First-principles data

Q: What does r²SCAN+rVV10 give for rhombohedral Sn3TeSe5 (space group R3) (-0.75% biaxial strain in the (0001) plane)?
A: The strain perpendicular to the (0001) plane is 0.707 %.

Task: estimate the r²SCAN result for rhombohedral AlInSc2N4 (space group R-3m) (+0.75% biaxial strain in the (0001) plane).
Answer: strain perpendicular to the (0001) plane -0.331 %

Task: estimate the HSE06 result for Zn2Cd4SeTe5 (space group P3m1) (-3% biaxial strain in the (0001) plane).
Answer: strain perpendicular to the (0001) plane 2.180 %

Q: What does r²SCAN+D3(BJ) give for trigonal Ti3S2Se4 (space group P3m1) (+1% biaxial strain in the (0001) plane)?
A: The strain perpendicular to the (0001) plane is -0.558 %.

Task: estimate the HSE06+D3 result for rhombohedral Zr3SeS5 (space group R3) (-1% biaxial strain in the (0001) plane).
Answer: strain perpendicular to the (0001) plane 0.367 %

Task: estimate the r²SCAN result for AlB3P2As2 (space group P3m1) (+1% biaxial strain in the (0001) plane).
Answer: strain perpendicular to the (0001) plane -0.228 %

Q: What does r²SCAN give for trigonal Zn7HgS6Te2 (space group P3m1) (+1% biaxial strain in the (0001) plane)?
A: The strain perpendicular to the (0001) plane is -0.603 %.

Task: estimate the r²SCAN+rVV10 result for rhombohedral WTe2 (tungsten ditelluride) (space group R3m) (+3% biaxial strain in the (0001) plane) (remark: doubtful: two programs disagree under rev-vdW-DF2).
Answer: strain perpendicular to the (0001) plane -2.042 %

Q: What does rev-vdW-DF2 give for 3R-molybdenum disulfide (-0.8% biaxial strain in the (0001) plane)?
A: The strain perpendicular to the (0001) plane is 0.498 %.

Task: estimate the r²SCAN result for trigonal TlSbTeO6 (space group P312) (+1% biaxial strain in the (0001) plane).
Answer: strain perpendicular to the (0001) plane -1.011 %

Task: estimate the r²SCAN result for YNi3Cu2 (space group P6/mmm) (+0.75% biaxial strain in the (0001) plane).
Answer: strain perpendicular to the (0001) plane -0.517 %

Task: estimate the PBEsol result for rosiaite-type calcium metaantimonate (-3% biaxial strain in the (0001) plane).
Answer: strain perpendicular to the (0001) plane 3.183 %

Task: estimate the r²SCAN result for trigonal GaZn2Sc3 (space group P-3m1) (+0.8% biaxial strain in the (0001) plane).
Answer: strain perpendicular to the (0001) plane -0.255 %

Task: estimate the r²SCAN result for trigonal WTa2SiC4 (space group P3m1) (+1.6% biaxial strain in the (0001) plane).
Answer: strain perpendicular to the (0001) plane -1.385 %

Task: estimate the HSE06 result for Cd3Zn2Se2Te3 (space group R3m) (+1.5% biaxial strain in the (0001) plane).
Answer: strain perpendicular to the (0001) plane -1.046 %

Q: What does HSE06 give for trigonal CaRbSbI6 (space group P312) (+1.5% biaxial strain in the (0001) plane)?
A: The strain perpendicular to the (0001) plane is -2.233 %.